{"formula": "Na₂HgGeO₄", "sg": "Pmm2, #25", "case": "at p = 4.5 GPa", "xc": "PBEsol", "longest Na–neighbour distance in the first coordination sphere [Å]": 2.350, "volume change [%]": -3.867}
{"formula": "Ta₃Co₃Ge₂Si", "sg": "P6̄, #174", "xc": "PBEsol", "a-axis length [Å]": 6.202, "length of lattice vector c [Å]": 3.666, "calculated density [g/cm³]": 12.14, "average nearest-neighbor distance ⟨dNN⟩ [Å]": 2.429}